{"formula": "Ba₂GeIr₃O₁₂", "sg": "R-3m", "xc": "HSE06", "magnitude of the largest Ir magnetic moment within atomic spheres [Bohr magnetons]": 0.69, "magnitude of the largest O magnetic moment within atomic spheres [Bohr magnetons]": 0.21}
{"formula": "Sn2Ge4Te7", "sg": "R-3m", "xc": "r2SCAN+rVV10", "mean imaginary dielectric constant ε₂ due to interband transitions at wavelengths of 800 to 2500 nm": 17}
{"formula": "YAlSe₃", "sg": "Pm", "xc": "r2SCAN+rVV10", "calculated lowest direct bandgap [eV]": 2.03}
{"formula": "Sc₂Pd₄ZnIn", "sg": "R-3m", "xc": "r²SCAN", "average volume per atom [Å³ per atom]": 16.6}
{"formula": "CsSb(SO4)2", "sg": "P212121", "xc": "r²SCAN", "ΔE(VB1–VB2) [eV]": 0.00}
{"formula": "NiCu₂Al₆", "sg": "Immm", "xc": "r²SCAN", "NN Ni–Al separation [angstrom]": 2.42, "NN Cu–Al separation [angstrom]": 2.48}
{"formula": "K₂CdPH", "sg": "P2₁/m", "xc": "r²SCAN", "density of states effective mass for electrons [m₀]": 0.56, "effective density of states in the conduction band at 300 K [per cm³]": 1e+19, "energy difference between the first and second conduction bands [eV]": 0.66, "mh [m₀]": 0.61, "valence band DOS mass [m₀]": 3.6, "hole effective density of states (Nv) at 300 K [per cm³]": 1.7e+20}
{"formula": "Ba₂Au₄Zn₃Ge", "sg": "P-4m2", "xc": "r²SCAN", "DOS at EF [per eV per atom]": 0.35}